First-principles data

In₂NP (Pmm2), neutral V_In (next to 4 P), 24-atom supercell, elemental reference states by HSE06 (remark: doubtful: it includes the strain energy of another functional's geometry) → formation energy 2.4 eV
CuRu₂Zn₉ (P4/mmm), neutral Cu_Zn (site 3 of 4), 48-atom supercell, elemental reference states by PET-MAD-S 1.6 (machine-learned potential) → formation energy 0.1 eV
Ru₂ScZr (Fm-3m), neutral Ru_Zr, 32-atom supercell, elemental reference states by r2SCAN → formation energy 2.6 eV
La₄NiPt₃ (Pmm2), neutral V_La (next to 1 Ni and 6 Pt), 32-atom supercell, elemental reference states by r2SCAN (remark: doubtful) → formation energy 3.1 eV